Relaxed structures from a DFT study of these cases:
- bis(hexafluoroacetylacetonato)copper adsorbed on amorphous SiO2 with 4.1 OH per nm²
- the reaction O-H* + Cu(hfac)2 → O-Cu(hfac)* + Hhfac (Cu(hfac)2 = bis(hexafluoroacetylacetonato)copper) on amorphous SiO2 with 4.1 OH per nm²

They can include metastable forms and reference structures, such as a clean host or a free molecule. Learned potentials proposed many of the starting structures, and made any amorphous part.

A slab (C10CuF12H26O124Si58, net moment 1 μB), relaxed in r2SCAN+rVV10 with the first 68 atoms held:
231
Lattice="16.9037 0 0 -0.0083 17.1644 0 0 0 32.5" pbc="T T F"
H 10.616 1.342 6
H 2.16 9.924 6
H 2.668 0.668 6.221
H 15.612 7.37 6.189
H 7.798 8.538 6.236
H 11.116 9.25 6.221
H 7.156 15.952 6.189
H 16.246 17.12 6.236
O 8.445 7.943 6.618
O 16.893 16.526 6.618
O 2.127 1.013 6.933
O 10.575 9.595 6.933
O 16.772 5.327 7.092
O 8.316 13.909 7.092
H 2.018 3.974 7.212
H 10.465 12.556 7.212
Si 10.798 1.414 7.449
Si 15.903 6.655 7.436
Si 2.342 9.997 7.449
Si 7.447 15.237 7.436
O 12.301 2.023 7.744
Si 9.534 8.569 7.654
O 3.845 10.606 7.744
Si 1.078 17.151 7.654
H 5.013 0.811 7.884
H 13.46 9.394 7.884
Si 1.007 4.649 8.027
Si 9.455 13.231 8.027
O 9.667 2.399 8.086
O 14.518 6.223 8.148
O 2.218 8.501 8.092
O 1.211 10.981 8.086
O 6.062 14.805 8.148
O 10.665 17.083 8.092
O 10.306 7.273 8.21
O 1.85 15.855 8.21
O 16.693 7.598 8.481
O 8.237 16.18 8.481
O 14.925 2.126 8.704
O 6.469 10.708 8.704
O 0.374 0.865 8.784
O 1.732 5.892 8.81
O 8.822 9.447 8.784
O 10.179 14.474 8.81
O 10.386 4.781 8.875
O 1.93 13.363 8.875
Si 13.327 1.973 9
O 0.263 3.551 8.951
Si 1.32 7.47 8.968
Si 4.871 10.555 9
O 8.71 12.133 8.951
Si 9.767 16.052 8.968
Si 16.445 2.143 9.301
Si 9.608 3.452 9.312
Si 10.824 6.255 9.346
Si 7.989 10.725 9.301
Si 1.152 12.034 9.312
Si 2.368 14.837 9.346
O 13.062 0.506 9.647
O 4.606 9.089 9.647
O 8.096 3.811 9.835
O 16.543 12.393 9.835
O 12.956 3.131 10.101
O 4.5 11.713 10.101
O 10.35 2.717 10.562
O 1.894 11.3 10.562
O 10.039 6.651 10.685
O 1.583 15.233 10.685
Si 5.176 0.866 9.329
Si 13.623 9.452 9.329
O 14.77 10.562 9.449
O 6.306 1.995 9.459
O 12.414 6.21 9.66
Si 14.003 6.525 9.668
O 3.959 14.801 9.66
Si 5.551 15.107 9.672
O 14.184 8.089 9.991
O 5.741 16.673 9.986
O 3.83 1.235 10.157
O 12.281 9.837 10.156
O 1.256 7.87 10.537
O 9.704 16.457 10.536
Si 7.001 2.897 10.571
Si 15.451 11.472 10.565
O 14.897 5.768 10.805
O 6.447 14.363 10.813
O 16.494 1.981 10.903
O 8.036 10.557 10.902
Si 13.2 0.097 11.215
Si 4.75 8.68 11.215
O 5.826 3.759 11.291
O 14.263 12.334 11.26
O 2.118 2.534 11.545
O 6.162 7.975 11.494
O 14.608 16.579 11.505
O 7.908 1.987 11.576
O 16.355 10.567 11.574
O 10.551 11.104 11.568
Si 3.269 1.398 11.669
Si 13.175 3.004 11.701
O 3.533 7.757 11.714
Si 11.718 9.987 11.671
Si 4.714 11.582 11.708
O 11.978 16.34 11.718
O 0.157 4.375 11.773
O 8.602 12.955 11.775
Si 9.466 2.358 11.908
Si 0.57 2.799 11.911
Si 1.008 10.947 11.911
Si 9 11.375 11.928
O 14.649 3.517 12.049
Si 15.524 4.873 12.006
Si 1.965 8.102 11.966
O 6.191 12.101 12.026
Si 7.065 13.454 12.014
Si 10.407 16.678 11.968
O 13.117 1.448 12.103
Si 10.07 7.355 12.135
O 4.674 10.026 12.101
Si 1.595 15.933 12.14
O 11.195 8.534 12.203
O 2.715 17.124 12.216
O 8.641 8.038 12.36
O 0.164 16.619 12.374
O 10.193 1.048 12.493
O 1.734 9.632 12.492
O 4.447 1.996 12.651
O 12.172 3.77 12.714
O 12.893 10.586 12.651
Si 13.634 12.041 12.73
O 3.715 12.345 12.727
Si 5.197 3.442 12.756
O 9.375 3.671 12.848
Si 7.109 7.856 12.795
O 0.91 12.258 12.844
Si 15.538 16.462 12.821
O 1.434 7.171 13.172
O 9.87 15.751 13.17
O 10.233 6.192 13.265
O 6.844 6.344 13.323
O 12.583 13.134 13.325
O 1.749 14.775 13.265
O 0.39 2.228 13.402
O 4.157 4.531 13.38
O 8.799 10.816 13.419
O 15.222 14.981 13.387
O 15.422 5.452 13.514
O 6.96 14.013 13.528
O 6.506 3.619 13.725
O 14.933 12.228 13.699
O 15.266 0.52 13.88
Si 9.708 4.812 13.94
O 6.826 9.038 13.88
Si 1.213 13.399 13.953
Si 6.871 5.09 14.344
H 12.999 1.558 14.394
Si 12.22 3.654 14.362
Si 3.74 12.267 14.381
Si 15.276 13.686 14.369
Si 16.198 1.744 14.478
Si 7.704 10.295 14.492
Si 1.934 7.234 14.729
F 12.791 7.712 14.683
H 4.64 10.244 14.727
Si 10.36 15.816 14.734
O 12.323 2.098 14.823
O 15.313 3.043 14.841
O 3.48 6.698 14.757
O 6.753 11.568 14.782
Si 12.534 13.803 14.825
O 11.905 15.277 14.766
O 10.83 4.236 14.933
O 13.346 4.633 14.935
Si 14.959 4.641 14.868
O 8.395 5.042 14.897
Si 4.137 5.243 14.858
O 3.817 10.72 14.88
O 2.341 12.83 14.934
O 4.869 13.248 14.944
Si 6.482 13.184 14.873
O 16.8 13.63 14.88
H 10.858 0.828 15.146
F 11.336 9.22 15.239
H 2.423 9.41 15.152
O 10.246 0.114 15.374
O 5.676 5.36 15.412
O 1.821 8.687 15.387
O 14.055 13.898 15.422
O 1.046 6.188 15.612
O 9.473 14.787 15.627
C 12.151 8.278 15.717
O 0.14 1.214 15.75
O 8.482 9.84 15.819
H 11.562 11.974 15.784
O 11.552 12.935 15.796
O 3.211 4.418 15.915
H 9.972 14.004 15.91
H 1.56 5.445 15.963
H 16.348 5.848 16.076
H 7.906 14.363 16.077
O 15.485 5.398 16.174
H 8.285 8.995 16.244
O 7.083 13.849 16.189
H 3.489 3.564 16.254
O 10.128 7.229 16.388
F 5.376 8.877 16.367
H 16.58 0.87 16.514
C 11.385 7.204 16.515
F 13.071 8.881 16.487
C 12.154 6.308 17.245
H 13.23 6.406 17.247
O 7.582 7.396 17.154
Cu 8.943 6.019 17.272
F 5.394 3.036 17.68
F 12.582 3.105 17.669
C 6.461 7.327 17.745
C 5.651 8.627 17.661
O 7.686 4.723 17.923
O 10.343 4.923 17.946
C 11.566 5.213 17.871
F 6.357 9.654 18.138
C 6.532 4.988 18.337
F 4.496 8.562 18.323
C 5.898 6.231 18.375
C 12.481 4.154 18.506
F 13.712 4.618 18.736
C 5.743 3.744 18.779
H 4.913 6.314 18.804
F 4.615 4.057 19.428
F 6.476 2.957 19.557
F 11.974 3.716 19.659

A slab (C10CuF12H26O124Si58, net moment 1 μB), relaxed in r2SCAN+rVV10 with the first 68 atoms held:
231
Lattice="16.9037 0 0 -0.0083 17.1644 0 0 0 32.5" pbc="T T F"
H 10.616 1.342 6
H 2.16 9.924 6
H 2.668 0.668 6.221
H 15.612 7.37 6.189
H 7.798 8.538 6.236
H 11.116 9.25 6.221
H 7.156 15.952 6.189
H 16.246 17.12 6.236
O 8.445 7.943 6.618
O 16.893 16.526 6.618
O 2.127 1.013 6.933
O 10.575 9.595 6.933
O 16.772 5.327 7.092
O 8.316 13.909 7.092
H 2.018 3.974 7.212
H 10.465 12.556 7.212
Si 10.798 1.414 7.449
Si 15.903 6.655 7.436
Si 2.342 9.997 7.449
Si 7.447 15.237 7.436
O 12.301 2.023 7.744
Si 9.534 8.569 7.654
O 3.845 10.606 7.744
Si 1.078 17.151 7.654
H 5.013 0.811 7.884
H 13.46 9.394 7.884
Si 1.007 4.649 8.027
Si 9.455 13.231 8.027
O 9.667 2.399 8.086
O 14.518 6.223 8.148
O 2.218 8.501 8.092
O 1.211 10.981 8.086
O 6.062 14.805 8.148
O 10.665 17.083 8.092
O 10.306 7.273 8.21
O 1.85 15.855 8.21
O 16.693 7.598 8.481
O 8.237 16.18 8.481
O 14.925 2.126 8.704
O 6.469 10.708 8.704
O 0.374 0.865 8.784
O 1.732 5.892 8.81
O 8.822 9.447 8.784
O 10.179 14.474 8.81
O 10.386 4.781 8.875
O 1.93 13.363 8.875
Si 13.327 1.973 9
O 0.263 3.551 8.951
Si 1.32 7.47 8.968
Si 4.871 10.555 9
O 8.71 12.133 8.951
Si 9.767 16.052 8.968
Si 16.445 2.143 9.301
Si 9.608 3.452 9.312
Si 10.824 6.255 9.346
Si 7.989 10.725 9.301
Si 1.152 12.034 9.312
Si 2.368 14.837 9.346
O 13.062 0.506 9.647
O 4.606 9.089 9.647
O 8.096 3.811 9.835
O 16.543 12.393 9.835
O 12.956 3.131 10.101
O 4.5 11.713 10.101
O 10.35 2.717 10.562
O 1.894 11.3 10.562
O 10.039 6.651 10.685
O 1.583 15.233 10.685
Si 5.175 0.867 9.329
Si 13.62 9.449 9.33
O 6.307 1.993 9.459
O 14.755 10.573 9.455
O 12.415 6.216 9.659
Si 14.005 6.526 9.67
O 3.959 14.798 9.66
Si 5.55 15.106 9.672
O 14.195 8.09 9.987
O 5.738 16.672 9.988
O 3.827 1.236 10.155
O 12.273 9.814 10.158
O 1.251 7.889 10.53
O 9.705 16.453 10.537
Si 7.004 2.894 10.572
Si 15.447 11.476 10.569
O 14.898 5.774 10.812
O 6.441 14.358 10.818
O 16.492 1.981 10.903
O 8.039 10.558 10.902
Si 13.204 0.099 11.216
Si 4.754 8.674 11.211
O 5.827 3.757 11.287
O 14.268 12.337 11.28
O 2.111 2.533 11.547
O 6.162 7.967 11.493
O 14.614 16.578 11.507
O 7.909 1.982 11.572
O 16.355 10.564 11.571
O 10.559 11.106 11.56
Si 3.265 1.4 11.667
Si 13.171 3.004 11.705
O 3.53 7.757 11.706
Si 11.716 9.975 11.674
Si 4.716 11.574 11.707
O 11.982 16.339 11.716
O 0.153 4.378 11.777
O 8.601 12.955 11.776
Si 9.466 2.36 11.91
Si 0.563 2.801 11.913
Si 1.967 8.12 11.95
Si 1.005 10.951 11.906
Si 9.009 11.377 11.917
O 14.646 3.521 12.046
Si 15.52 4.877 12.017
O 6.193 12.092 12.03
Si 7.063 13.448 12.015
Si 10.412 16.679 11.967
O 13.123 1.448 12.103
Si 10.061 7.34 12.145
O 4.676 10.018 12.099
Si 1.603 15.929 12.143
O 11.178 8.533 12.221
O 2.718 17.124 12.215
O 8.626 8.016 12.374
O 0.17 16.603 12.388
O 10.194 1.047 12.491
O 1.74 9.643 12.495
O 4.44 1.999 12.649
O 12.896 10.574 12.647
Si 5.19 3.447 12.75
O 12.168 3.764 12.72
Si 13.639 12.026 12.748
O 3.719 12.324 12.737
O 9.367 3.669 12.847
Si 7.094 7.847 12.807
O 0.904 12.266 12.831
Si 15.539 16.457 12.825
O 1.422 7.19 13.15
O 9.88 15.749 13.17
O 10.223 6.178 13.27
O 1.779 14.768 13.267
O 0.38 2.233 13.405
O 4.139 4.535 13.358
O 6.786 6.357 13.361
O 8.811 10.812 13.408
O 12.59 13.111 13.358
O 15.219 14.972 13.384
O 15.424 5.451 13.527
O 6.954 13.996 13.534
O 6.483 3.623 13.732
O 14.947 12.216 13.711
O 15.271 0.511 13.887
O 6.813 9.053 13.873
Si 1.229 13.395 13.944
Si 9.686 4.804 13.958
Si 12.209 3.667 14.372
Si 6.846 5.089 14.374
Si 3.745 12.232 14.39
Si 15.288 13.682 14.367
H 13.047 1.593 14.468
Si 16.186 1.75 14.481
Si 7.717 10.293 14.47
O 3.475 6.708 14.738
Si 1.931 7.231 14.694
Si 10.376 15.816 14.731
O 12.331 2.114 14.85
O 15.275 3.033 14.828
Si 4.111 5.237 14.84
H 4.676 10.223 14.757
O 6.763 11.55 14.808
Si 12.55 13.8 14.849
O 11.919 15.271 14.763
O 10.81 4.216 14.937
Si 14.944 4.642 14.881
O 13.332 4.658 14.932
O 8.369 5.038 14.887
O 3.836 10.678 14.883
O 2.336 12.782 14.928
Si 6.484 13.17 14.882
O 16.816 13.632 14.872
F 14.549 9.001 14.957
O 4.87 13.213 14.962
H 10.882 0.83 15.136
H 2.495 9.401 15.095
O 10.272 0.114 15.371
O 5.632 5.334 15.434
O 1.857 8.708 15.359
O 14.078 13.89 15.435
O 1.018 6.232 15.581
O 9.483 14.79 15.624
O 8.577 9.795 15.746
O 0.138 1.238 15.755
O 3.124 4.425 15.854
H 1.48 5.433 15.882
O 11.575 12.962 15.85
H 9.986 14.019 15.934
H 3.224 3.483 16.013
F 13.464 10.59 15.959
H 11.697 12.018 15.976
H 16.3 5.88 16.126
H 7.912 14.359 16.07
O 15.491 5.345 16.203
C 14.298 9.535 16.154
O 7.093 13.84 16.192
H 16.586 0.952 16.548
F 5.673 8.773 16.543
H 8.109 9.424 16.496
C 15.614 9.954 16.829
F 13.643 8.64 16.889
H 15.055 12.019 16.931
O 16.369 8.974 17.063
C 15.839 11.3 17.102
C 0.159 11.73 17.618
F 1.394 13.761 17.576
Cu 1.279 9.138 17.66
F 16.144 13.942 17.74
O 1.198 11.049 17.806
C 5.418 8.581 17.864
O 3.186 9.26 17.899
C 3.928 8.257 18.048
F 1.031 4.595 18.057
C 0.3 13.192 18.078
C 3.564 6.943 18.329
O 1.213 7.323 18.317
F 6.226 7.598 18.276
H 4.328 6.195 18.462
C 2.222 6.597 18.488
F 5.761 9.698 18.5
C 1.872 5.166 18.934
F 2.952 4.379 19.038
F 0.398 13.212 19.418
F 1.266 5.196 20.125

A slab (H24O120Si58), relaxed in r2SCAN+rVV10 with the first 68 atoms held:
202
Lattice="16.9037 0 0 -0.0083 17.1644 0 0 0 32.5" pbc="T T F"
H 10.616 1.342 6
H 2.16 9.924 6
H 2.668 0.668 6.221
H 15.612 7.37 6.189
H 7.798 8.538 6.236
H 11.116 9.25 6.221
H 7.156 15.952 6.189
H 16.246 17.12 6.236
O 8.445 7.943 6.618
O 16.893 16.526 6.618
O 2.127 1.013 6.933
O 10.575 9.595 6.933
O 16.772 5.327 7.092
O 8.316 13.909 7.092
H 2.018 3.974 7.212
H 10.465 12.556 7.212
Si 10.798 1.414 7.449
Si 15.903 6.655 7.436
Si 2.342 9.997 7.449
Si 7.447 15.237 7.436
O 12.301 2.023 7.744
Si 9.534 8.569 7.654
O 3.845 10.606 7.744
Si 1.078 17.151 7.654
H 5.013 0.811 7.884
H 13.46 9.394 7.884
Si 1.007 4.649 8.027
Si 9.455 13.231 8.027
O 9.667 2.399 8.086
O 14.518 6.223 8.148
O 2.218 8.501 8.092
O 1.211 10.981 8.086
O 6.062 14.805 8.148
O 10.665 17.083 8.092
O 10.306 7.273 8.21
O 1.85 15.855 8.21
O 16.693 7.598 8.481
O 8.237 16.18 8.481
O 14.925 2.126 8.704
O 6.469 10.708 8.704
O 0.374 0.865 8.784
O 1.732 5.892 8.81
O 8.822 9.447 8.784
O 10.179 14.474 8.81
O 10.386 4.781 8.875
O 1.93 13.363 8.875
Si 13.327 1.973 9
O 0.263 3.551 8.951
Si 1.32 7.47 8.968
Si 4.871 10.555 9
O 8.71 12.133 8.951
Si 9.767 16.052 8.968
Si 16.445 2.143 9.301
Si 9.608 3.452 9.312
Si 10.824 6.255 9.346
Si 7.989 10.725 9.301
Si 1.152 12.034 9.312
Si 2.368 14.837 9.346
O 13.062 0.506 9.647
O 4.606 9.089 9.647
O 8.096 3.811 9.835
O 16.543 12.393 9.835
O 12.956 3.131 10.101
O 4.5 11.713 10.101
O 10.35 2.717 10.562
O 1.894 11.3 10.562
O 10.039 6.651 10.685
O 1.583 15.233 10.685
Si 5.18 0.865 9.327
Si 13.613 9.454 9.332
O 6.312 1.991 9.455
O 14.748 10.577 9.463
O 12.415 6.214 9.659
Si 14.003 6.53 9.667
O 3.96 14.8 9.663
Si 5.552 15.107 9.672
O 14.188 8.094 9.987
O 5.744 16.672 9.987
O 3.832 1.232 10.151
O 12.262 9.815 10.157
O 1.25 7.871 10.536
O 9.718 16.44 10.543
Si 7.005 2.892 10.57
Si 15.442 11.485 10.572
O 14.903 5.78 10.802
O 6.455 14.368 10.816
O 16.496 1.982 10.903
O 8.036 10.548 10.899
Si 13.205 0.113 11.219
Si 4.749 8.673 11.213
O 5.828 3.749 11.288
O 14.26 12.355 11.269
O 2.12 2.532 11.532
O 6.153 7.951 11.483
O 14.62 16.603 11.505
O 7.911 1.98 11.572
O 16.349 10.58 11.58
O 10.547 11.088 11.585
Si 3.268 1.396 11.661
Si 13.183 3.019 11.701
O 0.169 4.386 11.749
O 3.527 7.757 11.709
Si 11.715 9.971 11.678
Si 4.718 11.577 11.709
O 11.994 16.346 11.737
O 8.609 12.941 11.784
Si 9.468 2.359 11.908
Si 0.576 2.811 11.898
Si 1.005 10.949 11.911
Si 8.995 11.356 11.931
O 14.662 3.529 12.039
Si 15.539 4.885 11.998
Si 1.96 8.102 11.965
O 6.203 12.089 11.992
Si 7.07 13.441 12.003
Si 10.421 16.68 11.974
O 13.12 1.464 12.101
Si 10.066 7.336 12.145
O 4.679 10.02 12.103
Si 1.594 15.935 12.138
O 11.189 8.523 12.227
O 2.719 17.121 12.213
O 8.629 8.01 12.353
O 0.17 16.634 12.375
O 10.198 1.048 12.484
O 1.731 9.633 12.487
O 4.438 1.99 12.65
O 12.899 10.584 12.637
Si 5.192 3.437 12.75
O 12.193 3.804 12.711
Si 13.612 12.053 12.731
O 9.382 3.662 12.85
Si 7.099 7.79 12.781
O 3.749 12.351 12.751
Si 15.544 16.484 12.823
O 0.922 12.254 12.855
O 1.432 7.176 13.173
O 9.893 15.772 13.199
O 4.15 4.536 13.348
O 10.224 6.176 13.273
O 6.832 6.277 13.287
O 12.554 13.134 13.333
O 1.738 14.779 13.266
O 0.399 2.261 13.4
O 8.764 10.778 13.413
O 15.216 15.01 13.394
O 15.461 5.465 13.505
O 6.955 13.969 13.532
O 6.484 3.582 13.738
O 14.907 12.249 13.71
O 15.281 0.542 13.886
O 6.81 8.95 13.889
Si 9.698 4.797 13.96
Si 1.204 13.405 13.959
Si 12.255 3.724 14.361
Si 6.863 5.056 14.357
Si 3.746 12.28 14.407
Si 15.248 13.712 14.371
H 13.259 1.736 14.531
Si 16.204 1.779 14.471
Si 7.657 10.228 14.457
O 3.49 6.716 14.744
Si 1.945 7.257 14.728
H 4.624 10.254 14.725
O 6.65 11.467 14.705
O 12.459 2.176 14.84
O 15.279 3.054 14.814
Si 4.126 5.249 14.828
Si 10.33 15.92 14.77
O 10.84 4.219 14.931
O 13.366 4.73 14.919
Si 14.98 4.673 14.865
O 8.381 5.005 14.891
O 3.807 10.73 14.908
O 2.347 12.86 14.941
Si 6.497 13.093 14.852
Si 12.488 13.635 14.904
O 16.781 13.635 14.874
H 11.263 0.899 15.015
O 4.892 13.242 14.996
O 11.61 14.963 14.986
H 2.432 9.44 15.135
O 10.597 0.245 15.289
O 5.653 5.343 15.402
O 1.826 8.717 15.366
O 14.024 13.934 15.42
O 1.069 6.227 15.637
O 9.095 15.427 15.725
O 0.151 1.272 15.751
O 3.155 4.409 15.84
O 8.36 9.708 15.813
O 11.797 12.503 15.836
H 3.208 3.453 15.891
H 1.583 5.46 15.938
H 8.007 14.228 16.002
H 16.41 5.839 16.072
O 7.284 13.583 16.149
O 15.562 5.361 16.177
H 12.366 11.87 16.276
H 8.834 16.116 16.343
H 8.813 10.353 16.361
H 16.59 0.968 16.532

A slab (C5CuF6H24O122Si58, net moment 1 μB), relaxed in r2SCAN+rVV10 with the first 68 atoms held:
216
Lattice="16.9037 0 0 -0.0083 17.1644 0 0 0 32.5" pbc="T T F"
H 10.616 1.342 6
H 2.16 9.924 6
H 2.668 0.668 6.221
H 15.612 7.37 6.189
H 7.798 8.538 6.236
H 11.116 9.25 6.221
H 7.156 15.953 6.189
H 16.245 17.12 6.236
O 8.445 7.943 6.618
O 16.893 16.526 6.618
O 2.127 1.013 6.933
O 10.575 9.595 6.933
O 16.772 5.327 7.092
O 8.316 13.909 7.092
H 2.018 3.974 7.212
H 10.465 12.556 7.212
Si 10.798 1.415 7.449
Si 15.903 6.655 7.436
Si 2.342 9.997 7.449
Si 7.447 15.237 7.436
O 12.301 2.023 7.744
Si 9.534 8.569 7.654
O 3.845 10.605 7.744
Si 1.078 17.151 7.654
H 5.013 0.811 7.884
H 13.461 9.393 7.884
Si 1.007 4.649 8.027
Si 9.455 13.231 8.027
O 9.667 2.399 8.086
O 14.518 6.223 8.148
O 2.218 8.501 8.092
O 1.211 10.981 8.086
O 6.062 14.805 8.148
O 10.665 17.083 8.092
O 10.306 7.273 8.21
O 1.85 15.855 8.21
O 16.693 7.598 8.481
O 8.237 16.18 8.481
O 14.925 2.126 8.704
O 6.469 10.708 8.704
O 0.375 0.865 8.784
O 1.732 5.891 8.81
O 8.822 9.447 8.784
O 10.179 14.474 8.81
O 10.386 4.781 8.875
O 1.93 13.363 8.875
Si 13.327 1.973 9.001
O 0.263 3.551 8.951
Si 1.32 7.47 8.968
Si 4.871 10.555 9.001
O 8.71 12.133 8.951
Si 9.767 16.052 8.968
Si 16.445 2.143 9.301
Si 9.608 3.451 9.312
Si 10.825 6.255 9.347
Si 7.989 10.725 9.301
Si 1.152 12.034 9.312
Si 2.369 14.837 9.347
O 13.062 0.506 9.647
O 4.605 9.089 9.647
O 8.096 3.811 9.835
O 16.543 12.393 9.835
O 12.956 3.131 10.101
O 4.5 11.713 10.101
O 10.351 2.717 10.562
O 1.894 11.3 10.562
O 10.039 6.651 10.685
O 1.583 15.233 10.685
Si 5.173 0.864 9.327
Si 13.618 9.45 9.33
O 6.296 1.999 9.463
O 14.747 10.576 9.466
O 12.415 6.213 9.66
Si 14.005 6.528 9.668
O 3.96 14.801 9.661
Si 5.551 15.108 9.67
O 14.195 8.091 9.986
O 5.743 16.673 9.986
O 3.816 1.221 10.141
O 12.259 9.798 10.148
O 1.249 7.869 10.537
O 9.725 16.452 10.538
Si 7.001 2.897 10.571
Si 15.441 11.488 10.575
O 14.899 5.777 10.808
O 6.452 14.36 10.805
O 16.497 1.984 10.903
O 8.039 10.549 10.9
Si 13.219 0.112 11.215
Si 4.742 8.684 11.219
O 5.837 3.768 11.294
O 14.256 12.354 11.271
O 2.119 2.529 11.539
O 6.148 7.974 11.515
O 14.634 16.606 11.494
O 7.909 1.976 11.567
O 16.349 10.584 11.582
O 10.555 11.092 11.56
Si 3.268 1.391 11.657
Si 13.184 3.014 11.701
O 3.524 7.76 11.71
Si 11.715 9.966 11.668
Si 4.717 11.589 11.709
O 12.009 16.344 11.729
O 0.167 4.386 11.753
O 8.611 12.949 11.77
Si 9.465 2.35 11.903
Si 0.574 2.81 11.902
Si 1.005 10.952 11.914
Si 9.007 11.368 11.914
O 14.662 3.522 12.037
Si 15.536 4.88 12.003
Si 1.957 8.104 11.966
O 6.208 12.085 12
Si 7.07 13.444 11.998
Si 10.437 16.673 11.964
O 13.121 1.46 12.102
Si 10.056 7.339 12.144
O 4.66 10.032 12.106
Si 1.597 15.935 12.14
O 11.179 8.524 12.226
O 2.727 17.117 12.216
O 8.623 8.02 12.364
O 0.179 16.646 12.368
O 10.186 1.035 12.496
O 1.729 9.634 12.487
O 4.453 1.989 12.623
O 12.898 10.573 12.626
Si 5.19 3.439 12.749
O 12.191 3.791 12.716
Si 13.602 12.046 12.731
O 3.754 12.38 12.743
Si 7.096 7.832 12.813
Si 15.554 16.475 12.814
O 9.374 3.647 12.855
O 0.925 12.253 12.863
O 1.432 7.178 13.177
O 9.929 15.727 13.16
O 10.201 6.172 13.27
O 6.824 6.327 13.349
O 12.525 13.119 13.32
O 1.725 14.781 13.27
O 0.39 2.264 13.402
O 4.143 4.527 13.357
O 8.802 10.805 13.407
O 15.231 14.999 13.373
O 15.448 5.444 13.517
O 6.958 13.996 13.511
O 6.485 3.595 13.737
O 14.891 12.254 13.712
O 15.282 0.523 13.888
O 6.826 9.018 13.905
Si 9.688 4.791 13.957
Si 1.195 13.407 13.968
Si 12.24 3.704 14.365
Si 6.848 5.066 14.371
Si 3.759 12.312 14.4
Si 15.232 13.715 14.371
Si 16.205 1.758 14.472
Si 7.7 10.295 14.467
H 13.226 1.711 14.567
H 4.624 10.269 14.633
O 3.489 6.712 14.749
Si 1.947 7.265 14.732
O 12.405 2.142 14.836
O 15.263 3.021 14.82
Si 4.107 5.237 14.839
O 6.704 11.529 14.755
Si 10.239 15.791 14.76
O 10.828 4.213 14.925
Si 14.975 4.642 14.874
O 13.36 4.688 14.938
O 8.371 4.987 14.9
O 3.834 10.757 14.889
O 2.353 12.875 14.942
Si 6.519 13.163 14.868
Si 12.47 13.558 14.914
O 16.767 13.633 14.879
H 11.241 0.874 15.012
O 4.904 13.273 14.986
H 2.444 9.454 15.118
O 11.476 14.811 15.065
O 10.62 0.164 15.288
O 5.636 5.324 15.423
O 1.846 8.73 15.363
O 13.988 13.972 15.389
F 4.255 1.687 15.524
O 1.063 6.25 15.647
O 0.165 1.252 15.743
O 8.929 15.648 15.655
O 3.134 4.406 15.85
O 8.559 9.861 15.767
H 11.152 11.94 15.783
O 12.032 12.316 15.844
H 3.17 3.446 15.868
H 1.569 5.478 15.949
H 7.906 14.494 15.999
Cu 8.793 0.324 16.121
H 16.398 5.832 16.071
O 7.3 13.714 16.134
O 15.57 5.323 16.183
O 6.9 0.315 16.301
H 16.625 0.867 16.499
H 8.109 9.666 16.59
C 4.721 1.118 16.673
C 6.248 1.3 16.735
F 4.358 17.013 16.669
O 9.038 2.046 16.846
C 6.732 2.509 17.226
C 8.099 2.771 17.274
H 6.04 3.248 17.601
F 9.734 4.471 17.597
F 4.101 1.742 17.685
F 7.66 5.037 17.87
C 8.551 4.046 18.011
F 8.64 3.763 19.325
